{"formula": "Hf2Ta6N9", "sg": "P-6m2, no. 187", "xc": "r²SCAN", "density [g cm⁻³]": 12.57, "cohesive energy E_c [eV atom⁻¹]": 7.37, "DOS at E_F [per eV per atom]": 0.338}
{"formula": "Mo9Se11", "sg": "P6_3/m, no. 176", "case": "neutral selenium vacancy, Se-rich", "xc": "r²SCAN", "formation energy E_f [eV]": 2.50}
{"formula": "α-Ga2O3", "sg": "R-3c, no. 167", "xc": "r2SCAN+rVV10", "magnetization M [μB/atom]": 0.00}
{"formula": "Mn5Co6Al", "sg": "Cmmm, no. 65", "xc": "r²SCAN", "magnetization M [μB/atom]": 1.67}
{"formula": "BaY6ThON7(001) surface", "sg": "P4/mmm, no. 123", "xc": "r2SCAN+rVV10", "surface energy per unit area [J/m^2]": 0.19}
{"formula": "AcNiC2", "sg": "Amm2, no. 38", "xc": "r²SCAN", "shear modulus G [GPa]": 76, "Young modulus [GPa]": 191}
{"formula": "W2Si2SeS7", "sg": "Pc, no. 7", "xc": "HSE06+D3", "enthalpy of formation [eV atom⁻¹]": -0.75}
{"formula": "Zr5N6(10-17) surface", "sg": "R-3m, no. 166", "xc": "r²SCAN", "workfunction [eV]": 2.59}
{"formula": "Mo5N3(10-14) surface", "sg": "P6_3/mmc, no. 194", "xc": "r²SCAN", "surface energy per unit area [J/m^2]": 2.76}
{"formula": "Ba3SiO", "sg": "Pnma, no. 62", "case": "lanthanum replacing barium", "xc": "r2SCAN+rVV10, against HSE06's band edges", "depth of the La donor level below the CBM [eV]": 0.31, "min(E_T − E_V, E_C − E_T) for the deepest defect level [eV]": 0.16}
{"formula": "ordered Mg0.5Zn0.5Pt", "sg": "I4/mmm, no. 139", "xc": "r²SCAN", "enthalpy of formation [eV atom⁻¹]": -0.78}
{"formula": "Na11La3H8O6", "sg": "Cmmm, no. 65", "case": "site: La1", "xc": "r2SCAN+U ΔSCF, scaled to measurement", "predicted lowest Ce³⁺ 4f → 5d excitation energy [eV]": 2.31}
{"formula": "CaCuSb(10-12) surface", "sg": "P6_3/mmc, no. 194", "xc": "r²SCAN", "workfunction [eV]": 3.46}
{"formula": "Ba2CrS4", "sg": "Pnma", "case": "element: Cr", "xc": "r2SCAN+U+V", "average linear-response Hubbard U (r2SCAN) [eV]": 5.73, "r2SCAN linear-response inter-site V averaged over the ligands [eV]": 0.81}
{"formula": "Ba3GaSb3", "sg": "Cmce", "xc": "the study of doping limits (r2SCAN+rVV10, against HSE06's band edges)", "E_pin(p-type) − E_VBM [eV]": -0.15, "n-type Fermi-level limit below E_C [eV]": -0.27}
{"formula": "ordered W0.5Mo0.5O3", "sg": "P-1, no. 2", "case": "neutral oxygen vacancy, O-rich", "xc": "r²SCAN", "formation energy E_f [eV]": 3.06}
{"formula": "Ca5Au2Sb", "sg": "I4/mcm", "xc": "r²SCAN", "K_0 [GPa]": 39}
{"formula": "Hf9V11Si10", "sg": "P4, no. 75", "xc": "r²SCAN", "enthalpy of formation [eV atom⁻¹]": -0.74}
{"formula": "TiMo3Te8", "sg": "P-3m1, no. 164", "xc": "r2SCAN+D4", "K_0 [GPa]": 35}
{"formula": "ScGaS3", "sg": "C2/c, no. 15", "xc": "r²SCAN", "density [g cm⁻³]": 3.29, "energy relative to competing phases [meV atom⁻¹]": 28, "cohesive energy E_c [eV atom⁻¹]": 4.62}
{"formula": "PdAu6In(116) surface", "sg": "I4/mmm, no. 139", "xc": "r²SCAN", "workfunction [eV]": 4.93}
{"formula": "Sr2GaPbN", "sg": "P21/m", "xc": "HSE", "calculated band gap [eV]": 0.00}
{"formula": "Pt2PdSi", "sg": "Pnma, no. 62", "xc": "r²SCAN", "K_0 [GPa]": 207}
{"formula": "Sc5O2N3", "sg": "C2/m", "xc": "r²SCAN", "cell volume per atom [A^3/atom]": 11.2}